First-principles data

revPBE0 gives orthorhombic ScAgHfS₄ (scandium silver hafnium sulfide) (space group Imma, orthorhombic) (on the lattice of ScAgHfSe4) a theoretical minimum direct band gap of 2.707 eV.

RPA@r2SCAN predicts that trigonal RbZnCoH₆ (rubidium zinc cobalt hydride) (space group P312, trigonal) (remark: doubtful: it includes the strain energy of another functional's geometry) has a ΔE_f of -0.08 eV/atom.

PBEsol gives cubic CaLaAl₄ intermetallic (space group F4̄3m, cubic) a ΔE_f of -0.41 eV/atom.

HISS gives tetragonal MnFe₄Al₃ intermetallic (space group P4/mmm, tetragonal) (+2% uniaxial strain along [001], other dimensions held) (remark: doubtful: the cell isn't fully relaxed) a mean density of states in a window of roughly ±0.2 eV centred on E_F of 0.177 states/eV per atom, a spin polarisation near the Fermi level of 27.38 %, a largest atomic spin magnetic moment of 4.022 Bohr magnetons, an E_strain of 104.5 meV/atom and a uniaxial stress (tension positive) of -3.243 GPa.

r²SCAN predicts that rhombohedral Ir₃Zn₄ intermetallic (space group R3̄m, rhombohedral) has a lattice parameter a of 4.237 Å, a lattice parameter c of 19.99 Å, a calculated density of 13.44 g/cm³ and a mean distance to the closest neighbouring atom of 2.510 Å.

PBEsol predicts that LiFeBr2I2 (space group C2) has a theoretical band gap of 0.79 eV.

OFR2 gives orthorhombic Ba₃Al₂Ge₂ (barium aluminum germanide) (space group Immm, orthorhombic) a mean density of states in a window of roughly ±0.2 eV centred on E_F of 0.424 states/eV per atom.

r²SCAN gives orthorhombic Ca₂Ga₂O₅ (calcium gallium oxide) (space group Ima2, orthorhombic) (+2.4% uniaxial strain along [010]) an absorption edge at α = 10 μm⁻¹ of 4.860 eV, a reflectivity at 589 nm of 10.19 %, a real refractive index (589 nm) of 1.938, an absorption index k at 589 nm of 0.000, a real refractive index (193 nm) of 2.351 and an absorption index k at 193 nm of 0.435.